| formula | space group | case | functional | remark | result |
|---|---|---|---|---|---|
| Ga2Fe2S5 | P-3m1 | - | r2SCAN+rVV10 | not the ground state | largest atomic spin magnetic moment 3.562 Bohr magnetons |
| BiSb5Se4S2Te3 | P1 | - | PET-OMat-S+D3(BJ) (machine-learned potential) | - | GH 17.19 GPa; VRH Young's modulus 44.09 GPa; highest Γ-point phonon frequency of the simulation cell 218.3 1/cm; energy of mixing ΔE_mix (reference states: Bi6Se4S2Te3 and Sb6Se4S2Te3, both in space group P-1) -0.089 meV per atom; Poisson's ratio νH in the Hill approximation 0.282 |
| Na2ScSbSe3S | Pm | - | DFT-PBEsol | - | εs 25.0 |
| HgEu | Pm-3m | neutral Hg_Eu defect, 32-atom supercell, Hg-rich conditions | DFT-PBEsol | - | formation enthalpy -0.34 eV |
| Ni4PtPdB2 | Amm2 | - | DFT-r2SCAN | - | average volume per atom 10.3 Å^3/atom |
| orthorhombic Ba2SiO4 | Pnma | Ga_Si defect, site fraction 1/4 | DFT-r2SCAN | - | ΔE_sub 6.37 eV |
| PbLaO | P4/nmm | - | rev-vdW-DF2 | doubtful | DOS within ~0.4 eV of EF 0.281 states/eV per atom |
| CuAg | R-3m | - | DFT-r2SCAN | - | E_f 0.14 eV atom⁻¹ |
| CdInTlGeSe4 | I222 | - | MACE-MPA-0 (machine-learned potential) | - | highest Γ-point phonon frequency of the simulation cell 242.6 1/cm |
| Ca2MnSnSe4 | P2/m | neutral Sn-on-Se antisite (next to 3 Ca, 1 Mn and 2 Sn), 32-atom cell | DFT-PBEsol | - | total spin moment per cell 18 Bohr magnetons; largest atomic spin magnetic moment 4.428 Bohr magnetons |
| Ni3Sb | Pm-3n | Pb_Sb defect, site fraction 1/8 | DFT-r2SCAN | - | DOS within ~0.4 eV of EF 1.154 states/eV per atom |
| KNaHg2Br6 | R-3 | neutral Br vacancy, 40-atom cell, from the pure elements | SevenNet-0 (machine-learned potential) | - | formation enthalpy 0.76 eV |
| NbKO3 | P4mm | Eu_K defect, site fraction 1/6 | DFT-PBEsol | doubtful | total spin moment per cell 6.823 Bohr magnetons; largest atomic spin magnetic moment 6.636 Bohr magnetons |
| NbGaF6 | - | (001) film, about 13 Å thick (on the ordered crystal's own axes), with Cl for the outermost F | DFT-HSE06 | - | calculated bandgap 3.75 eV |
| CrB-type YSi | Cmcm | Pt_Y defect, doped with 6.25% platinum | v2-sregTM | - | DOS within ~0.4 eV of EF 0.525 states/eV per atom |
| Mg3TiRh4 | P4/mmm | neutral Ti-on-Mg antisite (site 2 of 3), 32-atom cell, from the pure elements | PET-MAD-S 1.6 (machine-learned potential) | - | formation enthalpy -1.61 eV |